(100) Br₂K₂ORb₂ surface in I4/mmm, tetragonal, d_slab = 10.3 Å; DFT-PBEsol; electron affinity (EA) 1.6 eV
AsISr₂, film with its surfaces parallel to the (112̄0) planes, film thickness ~9 Å, plane indexed on the ordered lattice, Sb replacing the outermost As atoms; hybrid DFT (HSE06); electron affinity (EA) 2.4 eV
HfGeO₄ (hafnium germanate) in I4₁/amd, tetragonal, (110) surface, d_slab = 11.8 Å; optB86b-vdW; electron affinity (EA) 4.4 eV
(100) AsRuSe surface in P2₁/c, monoclinic, d_slab = 11.2 Å; DFT (r2SCAN); electron affinity (EA) 4.8 eV
(010) BaCd₂Cs₂O₄ surface in C2/m, monoclinic, d_slab = 4.0 Å; DFT-PBEsol; electron affinity (EA) 1.4 eV
(100) Cd₅SSe₄ surface in I4̄, tetragonal, d_slab = 14.3 Å; DFT-PBEsol; electron affinity (EA) 4.9 eV
(110) Cu₂F₆La surface in C2/m, monoclinic, d_slab = 3.7 Å; DFT (r2SCAN); electron affinity (EA) 4.7 eV
(100) Ba₅SSe₄ surface in Immm, orthorhombic, d_slab = 6.9 Å; DFT (r2SCAN); electron affinity (EA) 2.2 eV